bare TiN(100), surface Ti atom (bonded to 5 N, and to S of the adsorbate; level with the adsorbate-free surface's top heavy atom) beside intact adsorbed COS, coverage 0.86 per nm² by RPBE ΔSCF on r2SCAN+rVV10 geometries (remark: its lab check passed, but had no case like this; its calibration, in a metal, may not carry over) -> EB(Ti 2p3/2) (EF = 0, calibrated to one experimental line) 454.83 eV
TiN(001)/m-HfO₂(010)/TiN(001) (+7.5 O/nm²), Ti atom (bonded to 5 N at 2.00 to 2.17 Å; 2.2 Å from the defect's centre; 4.5 Å into the electrode from the electrode's outer plane) at an N vacancy (4.4 Å into the electrode from the electrode's outer plane) in a stack by LAK ΔSCF on r2SCAN geometries (remark: atoms' shifts narrowly missed their lab check; one small model of the interface) -> Ti 2p3/2 core-electron binding energy (CEBE) from the Fermi level, with one-line calibration to experiment 454.97 eV, Ti 2p XPS chemical shift from the mean line of the electrode interior in the defect-free stack -0.05 eV
bare (001) surface of C54-TiSi₂, surface Ti atom (bonded to 7 Si, and to C of the adsorbate; level with the adsorbate-free surface's top heavy atom) beside intact adsorbed BMe3, adsorption density 0.64 nm⁻² by RPBE ΔSCF on r2SCAN+rVV10 geometries (remark: its lab check passed, but had no case like this; the thin slab distorts; the surface is metastable, as it has a lower form; its calibration, in a metal, may not carry over; a bond of the surface opens) -> EB(Ti 2p3/2) (EF = 0, calibrated to one experimental line) 453.95 eV